{"formula": "intermetallic MnFe₄", "sg": "No. 139", "xc": "MEAM (force field)", "V/N [A^3/atom]": 11.8}
{"formula": "ordered CsNa₀.₅Li₀.₅Te₀.₅Se₀.₅", "sg": "No. 24", "xc": "DFT (r2SCAN)", "isotropic shear modulus μ (Hill approximation) [GPa]": 8.50, "VRH-averaged elastic modulus E [GPa]": 21.99, "highest Γ-point phonon frequency of the simulation cell [cm^-1]": 272.5, "enthalpy of mixing ΔH_mix from the P4̄m2 end members Cs₂NaLiTe₂ and Cs₂NaLiSe₂ [meV/atom]": 11.37, "polycrystalline Poisson's ratio ν (Hill average)": 0.293, "polycrystalline longitudinal sound velocity [km s⁻¹]": 2.711}
{"formula": "intermetallic Ni₅Cu₆ (100) surface", "sg": "No. 12", "case": "12.2 Å thick film", "xc": "DFT (PBEsol)", "D(E) averaged from about 0.2 eV below to about 0.2 eV above EF [states/eV per atom]": 1.295}
{"formula": "intermetallic CoSn₄", "sg": "No. 125", "xc": "hybrid DFT (HSE06)", "D(E) averaged from about 0.2 eV below to about 0.2 eV above EF [states/eV per atom]": 0.325}